[DFT-PBEsol] cubic MnNi3Te4 (P-43m) (remark: not the ground state; doubtful: the run may have ended in a false, metastable or unconverged electronic or spin state): mean atomic volume = 21.2 Å³ per atom
[HISS] orthorhombic KP (potassium monophosphide) (P212121), (100) face, 6.0 Å thick film: electron affinity χ = 1.52 eV